Calculated properties

TaMnNi5Rh (Pmmm) by PBEsol+SOC -> electronic density of states near the Fermi level (within about 0.4 eV) 0.851 states/eV per atom, largest atomic spin magnetic moment 3.386 μ_B, highest atom-resolved orbital moment m_L in absolute value 0.032 μ_B